Simulation summary

## monoclinic ordered InP0.5Sb0.5 (Pm, #6)
HSE06 results
theoretical widest band gap in the vicinity of the Fermi level: 0.323 eV
theoretical gap between the highest occupied and lowest unoccupied levels: 0.323 eV

## CuAg2Mg, (100) slab, ~10 Å thick ({110} of the parent tetragonal lattice), outermost Ag replaced by Au
PBEsol results
workfunction: 4.31 eV

## trigonal Mo2SSe2Te (P3m1, #156), neutral Mo vacancy defect (next to 3 S and 3 Se), supercell size: 24 atoms
rMS-RPBEl results
remark: doubtful
net μ_spin per cell: 0.375 μB
maximum local spin moment: 0.087 μB

## tetragonal Al9Mo3Ti4 (P4/mmm, #123), neutral Mo vacancy defect (site 2 of 2), supercell size: 32 atoms
HSE06 results
density of electronic states g(E) within roughly 0.4 eV on either side of the Fermi level: 0.455 states/eV per atom

## MgSnZn2O4 (Cm), (010) surface, 5.0 Å film
SG4 results
ionisation energy: 4.57 eV

## TaCoRu (Imma)
OFR2 results
density of electronic states g(E) within roughly 0.4 eV on either side of the Fermi level: 1.297 states/eV per atom

## trigonal SnPbMgS3 (P3m1, #156), neutral Pb-on-Sn antisite defect, supercell size: 24 atoms
r2SCAN+SOC results
theoretical gap between the highest occupied and lowest unoccupied levels: 0.154 eV

## tetragonal MoW2Ta (P4/mmm, #123), Hf incorporated on the Ta sublattice, 1 of 8 replaced
r2SCAN+SOC results
density of electronic states g(E) within roughly 0.4 eV on either side of the Fermi level: 0.412 states/eV per atom

## orthorhombic Al3Cu7Pd2 (Imm2, #44)
PBEsol results
V/N: 12.5 Å^3/atom

## Pd4AuSn (C2/m), (110) surface, 14.2 Å film
r2SCAN results
surface energy σ: 1.50 J m-2

## tetragonal Ru3WSi2 (P4/mmm, #123), neutral W vacancy defect, 24-atom cell, chemical potentials of the pure elements
PET-OMAD-S (machine-learned potential) results
defect formation energy: 3.20 eV

## CsLiMoO4 (P63)
HSE06 results
remark: doubtful
orientationally averaged effective hole mass (harmonic average): 5.074 m0

## tetragonal In2Pd9Sb (P4/mmm, #123), Ag incorporated on the In sublattice, 1 of 8 replaced
HSE06 results
density of electronic states g(E) within roughly 0.4 eV on either side of the Fermi level: 0.411 states/eV per atom

## hexagonal nickel selenide (NiSe) (P6_3/m, #176), (0001) facet, 3.7 Å thick
r2SCAN results
ionisation energy: 5.23 eV

## rhombohedral Sc4Sb3AsO12 (R3m, #160)
PBEsol results
me*: 0.69 m0

## tetragonal Ga2ZrMg (P4/mmm, #123), Zn incorporated on the Ga sublattice, 1 of 16 replaced
r2SCAN results
lattice parameter a: 4.220 Å
unit cell dimension c: 4.001 Å
average bond length at the dopant site (12 nearest neighbors): 2.921 Å
relative variation of the volume per atom: -0.071 %

## chalcopyrite silver indium sulfide (I-42d, #122), Ta incorporated on the In sublattice, 1 of 8 replaced
vdW-DF results
remark: doubtful: it includes the strain energy of another functional's geometry
energy of substitution: 0.48 eV

## monoclinic Bi2BaO4 (C2/m, #12), 2D sheet, number of layers: 1
r2SCAN+D3(BJ) results
cleavage energy Ecl: 0.38 J m-2

## monoclinic Sn3In2S7 (P2_1/m, #11)
HISS results
theoretical widest band gap in the vicinity of the Fermi level: 1.218 eV
theoretical gap between the highest occupied and lowest unoccupied levels: 1.218 eV

## tetragonal AuNi2MgN (P4/mmm, #123)
PBEsol+DMFT results
maximum dynamically screened moment of a d shell in the paramagnetic state: 0.124 μB
largest instantaneous d-electron local moment: 1.039 μB

## Bi6Te7S (Cm)
N12 results
density of electronic states g(E) within roughly 0.4 eV on either side of the Fermi level: 0.431 states/eV per atom

## lithium azide (LiN3) (C2/m, #12), (010) facet, 6.6 Å thick
r2SCAN+rVV10 results
EA: 1.69 eV

## rhombohedral Al3InPAs3(11-20) (R3m, #160), 8.1 Å thick
HISS results
EA: 3.94 eV

## wurtzite-derived MoZn3N4, O incorporated on the N sublattice (site 2 of 3), 1 of 16 replaced
WC results
net μ_spin per cell: 0.935 μB
maximum local spin moment: 0.469 μB